formula, space group, case, method, RMS displacement of Te along one axis at 298 K (r2SCAN+rVV10) [Å]
LiAuTe, "F4̄3m, no. 216", element: Te, "r2SCAN+rVV10, harmonic", 0.104
Ta3Te4, P63/m, element: Te, "r2SCAN+rVV10, harmonic", 0.080
CsAuTe, "Pmma, no. 51", element: Te, "r2SCAN+rVV10, harmonic", 0.160